{"compound": "(011̄2) face of α-AlF₃ after addition of one AlF₃ formula unit", "system": "reaction Al* + 3 F* + 2 CH4(g) → AlF(CH3)2(g) + 2 HF(g) at the added Al atom (originally bonded to 5 F), 1.92 nm² surface cell", "method": "HSE06-D3(BJ)//r2SCAN+rVV10", "remark": "r2SCAN+rVV10 missed its lab check on which materials etch", "ΔE_rxn per atom removed (overall reaction) [eV]": 6.73}
{"compound": "Ru(0001) slab with an adatom", "system": "reaction Ru* + CO(g) → Ru(CO)(g) at the added Ru atom (originally bonded to 3 Ru), 1.57 nm² surface cell", "method": "RPBE//r2SCAN+rVV10", "remark": "not checked against measurements; its electronic state is in doubt", "ΔE_rxn per atom removed (overall reaction) [eV]": 1.87}
{"compound": "bulk CoCl₂ crystal", "space_group": "R-3m", "system": "etch reaction CoCl2(s) + C2H6(g) → CoCl(C2H5)(g) + HCl(g)", "method": "rev-vdW-DF2//r2SCAN+rVV10", "remark": "only r2SCAN+rVV10 has a lab check's verdict; another spin state is close in energy", "ΔE_rxn per atom removed (overall reaction) [eV]": 3.75}
{"compound": "amorphous HfO₂ with 6.7×10¹⁴ F atoms/cm²", "system": "reaction Hf* + 4 F* + 2 SiBr4(g) → Hf vacancy + HfF2Br2(g) + 2 SiFBr3(g) at a top Hf atom (originally bonded to 5 F and 1 O), 1.19 nm² surface cell", "method": "rev-vdW-DF2//r2SCAN+rVV10", "remark": "r2SCAN+rVV10 missed its lab check on which materials etch; one patch of a glass that a learned potential made; the surface is metastable, as it has a lower form", "ΔE_rxn per atom removed (overall reaction) [eV]": 2.88}
{"compound": "F-terminated m-HfO₂(1̄11) (18.3 F nm⁻²)", "system": "reaction Hf* + 4 F* + 4 HCOOH(g) → Hf vacancy + Hf(HCOO)4(g) + 4 HF(g) at a top Hf atom (originally bonded to already come out onto the surface, 6.3 Å from its site, and has 6 F), rebuilt surface structure, A_cell = 1.31 nm²", "method": "ωB97M-V//r2SCAN+rVV10", "remark": "r2SCAN+rVV10 missed its lab check on which materials etch; the surface has many rebuilt forms, and lower ones may exist; the surface is metastable, as it has a lower form", "ΔE_rxn per atom removed (overall reaction) [eV]": 3.43}
{"compound": "bulk LaF3", "space_group": "P-3c1", "system": "etch reaction LaF3(s) + CH3SH(g) → LaF2(SCH3)(g) + HF(g)", "method": "rev-vdW-DF2//r2SCAN+rVV10", "remark": "only r2SCAN+rVV10 has a lab check's verdict", "ΔE_rxn per atom removed (overall reaction) [eV]": 4.92}
{"compound": "SnF₄ surface with (001) orientation", "system": "reaction Sn* + 4 F* + 4 HCl(g) → Sn vacancy + SnCl4(g) + 4 HF(g) at a top Sn atom (originally bonded to 6 F), 1.65 nm² surface cell", "method": "RPBE//r2SCAN+rVV10", "remark": "r2SCAN+rVV10 missed its lab check on which materials etch", "ΔE_rxn per atom removed (overall reaction) [eV]": 0.10}
{"compound": "bulk MgCl₂ crystal", "space_group": "R-3m", "system": "etch reaction MgCl2(s) + 2 HBr(g) → MgBr2(g) + 2 HCl(g)", "method": "ωB97M-V//r2SCAN+rVV10", "remark": "only r2SCAN+rVV10 has a lab check's verdict", "ΔE_rxn per atom removed (overall reaction) [eV]": 2.52}
{"compound": "bulk ZnO crystal", "space_group": "P63mc", "system": "etch reaction ZnO(s) + 2 HCl(g) + en(g) → ZnCl2(en)(g) + H2O(g) (en = ethylenediamine)", "method": "rev-vdW-DF2//r2SCAN+rVV10", "remark": "only r2SCAN+rVV10 has a lab check's verdict", "ΔE_rxn per atom removed (overall reaction) [eV]": -1.66}
{"compound": "bulk InF₃ crystal", "space_group": "R-3c", "system": "etch reaction InF3(s) + 3 Hhfac(g) → In(hfac)3(g) + 3 HF(g)", "method": "ωB97M-V//r2SCAN+rVV10", "remark": "only r2SCAN+rVV10 has a lab check's verdict", "ΔE_rxn per atom removed (overall reaction) [eV]": 1.45}
{"compound": "elemental Rh in bulk form", "space_group": "Fm-3m", "system": "etch reaction Rh(s) + 3 HCOOH(g) → Rh(HCOO)3(g) + 1.5 H2(g)", "method": "r2SCAN+rVV10", "ΔE_rxn per atom removed (overall reaction) [eV]": 2.11}
{"compound": "amorphous form of GaF₃", "system": "reaction Ga* + 3 F* + 2 Sn(acac)2(g) → Ga vacancy + GaF(acac)2(g) + 2 SnF(acac)(g) at a top Ga atom (originally bonded to 5 F), 1.39 nm² surface cell", "method": "RPBE//r2SCAN+rVV10", "remark": "r2SCAN+rVV10 missed its lab check on which materials etch; one site of one small amorphous model", "ΔE_rxn per atom removed (overall reaction) [eV]": 0.11}
{"compound": "NiCl₂ surface with (101̄4) orientation", "system": "reaction Ni* + 2 Cl* + 2 H2(g) → Ni vacancy + NiH2(g) + 2 HCl(g) at a top Ni atom (originally bonded to 5 Cl), 1.44 nm² surface cell", "method": "HSE06-D3(BJ)//r2SCAN+rVV10", "remark": "r2SCAN+rVV10 missed its lab check on which materials etch; another spin state is close in energy", "ΔE_rxn per atom removed (overall reaction) [eV]": 6.17}
{"compound": "HfF₄ surface with (100) orientation", "system": "reaction Hf* + 4 F* + 3 SiBr4(g) → Hf vacancy + HfFBr3(g) + 3 SiFBr3(g) at a top Hf atom (originally bonded to 6 F), 1.52 nm² surface cell", "method": "r2SCAN+rVV10", "remark": "this method missed its lab check on which materials etch", "ΔE_rxn per atom removed (overall reaction) [eV]": 2.56}
{"compound": "fluorinated Y₂O₃(111) surface of the bixbyite phase at a F coverage of 3.1 nm⁻²", "system": "reaction Y* + 3 F* + 2 SiCl4(g) → Y vacancy + YFCl2(g) + 2 SiFCl3(g) at a top Y atom (originally bonded to 3 O and 3 F), 1.94 nm² surface cell", "method": "HSE06-D3(BJ)//r2SCAN+rVV10", "remark": "r2SCAN+rVV10 missed its lab check on which materials etch", "ΔE_rxn per atom removed (overall reaction) [eV]": 7.60}
{"compound": "fluorinated In₂O₃(111) surface of the bixbyite phase at a F coverage of 3.4 nm⁻²", "system": "reaction In* + 3 F* + 3 H2(g) → In vacancy + InH3(g) + 3 HF(g) at a top In atom (originally bonded to 3 O and 3 F), 1.78 nm² surface cell", "method": "r2SCAN+rVV10", "remark": "this method missed its lab check on which materials etch", "ΔE_rxn per atom removed (overall reaction) [eV]": 7.97}
{"compound": "bulk YF₃ crystal", "space_group": "Pnma", "system": "etch reaction YF3(s) + H2(g) → YHF2(g) + HF(g)", "method": "HSE06-D3(BJ)//r2SCAN+rVV10", "remark": "only r2SCAN+rVV10 has a lab check's verdict", "ΔE_rxn per atom removed (overall reaction) [eV]": 6.74}
{"compound": "fluorinated alpha-Al₂O₃(0001), 15.3 F/nm²", "system": "reaction Al* + 3 F* + THF(g) → Al vacancy + AlF3(THF)(g) at a top Al atom (originally bonded to 3 O and 3 F), 1.37 nm² surface cell", "method": "RPBE//r2SCAN+rVV10", "remark": "not checked against measurements", "ΔE_rxn per atom removed (overall reaction) [eV]": 1.20}
{"compound": "bulk TiO₂ crystal", "space_group": "I41/amd", "system": "etch reaction TiO2(s) + 4 Hacac(g) → Ti(acac)4(g) + 2 H2O(g)", "method": "RPBE//r2SCAN+rVV10", "remark": "only r2SCAN+rVV10 has a lab check's verdict", "ΔE_rxn per atom removed (overall reaction) [eV]": 1.45}
{"compound": "fluorinated β-Ga₂O₃(010) with 11.6×10¹⁴ F/cm²", "system": "reaction Ga* + 3 F* + 3 Sn(acac)2(g) → Ga vacancy + Ga(acac)3(g) + 3 SnF(acac)(g) at a top Ga atom (originally bonded to 3 F and 2 O), 1.37 nm² surface cell", "method": "HSE06-D3(BJ)//r2SCAN+rVV10", "remark": "r2SCAN+rVV10 missed its lab check on which materials etch; the surface is metastable, as it has a lower form", "ΔE_rxn per atom removed (overall reaction) [eV]": 2.51}
{"compound": "β-ZrF₄(100) surface", "system": "reaction Zr* + 4 F* + 4 CF3COOH(g) → Zr vacancy + Zr(CF3COO)4(g) + 4 HF(g) at a top Zr atom (originally bonded to 6 F), 1.54 nm² surface cell", "method": "rev-vdW-DF2//r2SCAN+rVV10", "remark": "r2SCAN+rVV10 missed its lab check on which materials etch", "ΔE_rxn per atom removed (overall reaction) [eV]": 3.59}
{"compound": "bulk CuCl₂ crystal", "space_group": "C2/m", "system": "etch reaction CuCl2(s) + TMEDA(g) → CuCl2(TMEDA)(g) (TMEDA = tetramethylethylenediamine)", "method": "r2SCAN+rVV10", "ΔE_rxn per atom removed (overall reaction) [eV]": -0.01}
{"compound": "CuI surface with (110) orientation", "system": "reaction Cu* + I* + 2 CO(g) → Cu vacancy + CuI(CO)2(g) at a top Cu atom (originally bonded to 3 I), 1.52 nm² surface cell", "method": "r2SCAN+rVV10", "remark": "not checked against measurements; includes a rearrangement of the surface; the vacancy's form may be peculiar to r2SCAN+rVV10", "ΔE_rxn per atom removed (overall reaction) [eV]": 0.92}
{"compound": "elemental Co in bulk form", "space_group": "P63/mmc", "system": "etch reaction Co(s) + 2 CO(g) → Co(CO)2(g)", "method": "RPBE//r2SCAN+rVV10", "remark": "only r2SCAN+rVV10 has a lab check's verdict", "ΔE_rxn per atom removed (overall reaction) [eV]": 0.63}
{"compound": "Ag(111) slab with an adatom", "system": "reaction Ag* + HI(g) + PMe3(g) → AgI(PMe3)(g) + 0.5 H2(g) at the added Ag atom (originally bonded to 3 Ag), 1.80 nm² surface cell", "method": "rev-vdW-DF2//r2SCAN+rVV10", "remark": "not checked against measurements", "ΔE_rxn per atom removed (overall reaction) [eV]": -1.18}
{"compound": "elemental Mo in bulk form", "space_group": "Im-3m", "system": "etch reaction Mo(s) + 2 Hhfac(g) → Mo(hfac)2(g) + H2(g)", "method": "rev-vdW-DF2//r2SCAN+rVV10", "remark": "only r2SCAN+rVV10 has a lab check's verdict; another spin state is close in energy", "ΔE_rxn per atom removed (overall reaction) [eV]": 1.67}
{"compound": "HfF₄(100) with a single HfF₄ unit added", "system": "reaction Hf* + 4 F* + Zn(C2H5)2(g) → HfF3(C2H5)(g) + ZnF(C2H5)(g) at the added Hf atom (originally bonded to 6 F), 1.52 nm² surface cell", "method": "ωB97M-V//r2SCAN+rVV10", "remark": "r2SCAN+rVV10 missed its lab check on which materials etch", "ΔE_rxn per atom removed (overall reaction) [eV]": 3.20}
{"compound": "LaCl3(10-10)", "system": "reaction La* + 3 Cl* + 2 NH3(g) → La vacancy + LaCl3(NH3)2(g) at a top La atom (originally bonded to 8 Cl), 1.96 nm² cell", "method": "HSE06-D3(BJ)//r2SCAN+rVV10", "remark": "not checked against measurements", "ΔE_rxn per atom removed (overall reaction) [eV]": 2.80}
{"compound": "amorphous form of AlOF", "system": "reaction Al* + 3 F* + Hhfac(g) → Al vacancy + AlF2(hfac)(g) + HF(g) at a top Al atom (originally bonded to 4 F and 2 O), rebuilt surface structure, A_cell = 1.39 nm²", "method": "r2SCAN+rVV10", "remark": "this method missed its lab check on which materials etch; one site of one small amorphous model", "ΔE_rxn per atom removed (overall reaction) [eV]": 4.64}
{"compound": "bulk ZnCl₂ crystal", "space_group": "Pna21", "system": "etch reaction ZnCl2(s) + 2 THF(g) → ZnCl2(THF)2(g)", "method": "RPBE//r2SCAN+rVV10", "remark": "only r2SCAN+rVV10 has a lab check's verdict", "ΔE_rxn per atom removed (overall reaction) [eV]": -0.09}
{"compound": "bulk Cr₂O₃ crystal", "space_group": "R-3c", "system": "etch reaction 1/2 Cr2O3(s) + 3 Hacac(g) → Cr(acac)3(g) + 1.5 H2O(g)", "method": "r2SCAN+rVV10", "ΔE_rxn per atom removed (overall reaction) [eV]": -0.36}
{"compound": "LiF surface with (100) orientation", "system": "reaction Li* + F* + CO(g) → Li vacancy + LiF(CO)(g) at a top Li atom (originally bonded to 5 F), 1.18 nm² surface cell", "method": "HSE06-D3(BJ)//r2SCAN+rVV10", "remark": "not checked against measurements", "ΔE_rxn per atom removed (overall reaction) [eV]": 3.88}